Calculated properties

1. WMnFeZn in F-43m: PBEsol+SOC net magnetization 0.2 μB/atom